DFT results

crystal	case	method	remark	substrate deformation energy E_def,sub [eV]	energy cost of distorting the adsorbate from its free geometry to its adsorbed geometry [eV]	interaction energy between the distorted adsorbate and distorted surface [eV]	nonlocal dispersion component of E_ads [eV]
WF6 adsorbed on a bare RuO2(110) slab	adsorbed as the whole molecule, 0.85 per square nanometre	r2SCAN+rVV10	partly dissociated, with a bond stretched by over 18%; the slab's magnetism is unchecked; the slab's magnetism is probably much exaggerated	0.67	3.56	-5.73	-0.47